Calculated properties

With MS0, we obtain for V_Pd^0 (12-fold site) in NpPd5Al2 (Fmmm) (relative to the pure elements, supercell of 32 atoms) (remark: doubtful: it includes the strain energy of another functional's geometry) a formation enthalpy of 1.4 eV.
With r²SCAN, we obtain for Cu substituting for Ag in NaAg3S2 (Fd-3m) (1 in 12) a substitution energy of -0.1 eV.
Calculations on PtPd2Au (C2/m) with vdW-DF2 yield a mean density of states in a window of roughly ±0.2 eV centred on EF of 1.430 states/eV per atom and an avg. Fermi velocity vF of 2.892 10⁵ m/s.
With PBEsol+DMFT, we obtain for Sc_Zr in ZrNi2P2 (I4/mmm) (substitution level 1/5) a highest long-lived on-site d-electron moment in the paramagnetic (PM) phase of 0.033 Bohr magnetons and a maximum short-time (τ = 0) d-shell moment of 0.953 Bohr magnetons.
Calculations on a (110)-oriented Sc4FeZn3 surface (P4/mmm) (4.5 Å thick layer) with GGA-PBEsol yield a mean nearest-neighbour distance of 2.593 Å, a film thickness (nucleus to nucleus) of 2.919 Å and a shortest interatomic distance of 2.270 Å.
Calculations on Pd7Sn (Fm-3m) with r²SCAN yield a mean density of states in a window of roughly ±0.4 eV centred on EF of 1.079 states/eV per atom.
Calculations on a (100)-oriented ScIn2AlN4 surface (I-4) (7.2 Å thick layer) with r2SCAN+D3(BJ) yield a WF of 5.5 eV.
Calculations on Cu4Sn2Te5S (P1) with GGA-PBEsol yield a mean density of states in a window of roughly ±0.4 eV centred on EF of 0.267 states/eV per atom and a ΔH_mix relative to Cu2SnS3 (Cc) and Cu2SnTe3 (Cc) of 12.55 meV/atom.
With GGA-PBEsol, we obtain for a (11-20)-oriented Li3SmBi2 surface (P-3m1) (7.0 Å thick layer) a WF of 4.1 eV.
Calculations on W_Mo in Nb2MoCu (P4/mmm) (substitution level 1/8) with r²SCAN yield a substitution energy of 0.2 eV.
Calculations on Mn substituting for Rh in RuRhCo (P3m1) (1 in 9) with HSE (remark: doubtful: it includes the strain energy of another functional's geometry) yield a substitution energy of -0.1 eV.
Calculations on Sn_i^0 in MgFeSn2O6 (R3) (40-atom supercell) with HSEsol yield a net spin magnetisation per cell of 16 Bohr magnetons and a highest spin moment of any atom of 3.558 Bohr magnetons.